Simulation summary

Compound, Symmetry, Case, Theory, Remark, Total magnetic moment per atom [μ_B/atom]
CoO, P63mc, "(10-10) surface, 7.0 Å film", DFT (r2SCAN), not the ground state, 1.4
CrSeBr, P3m1, -, hybrid DFT (HSE06), -, 1.0
Ir2Ni8Zn, C2/m, "(100) surface, 12.2 Å film", optB88-vdW, -, 0.3
YTi2Ga2, I4/mmm, "(100) surface, 8.0 Å film", hybrid DFT (HSE06), -, 0.6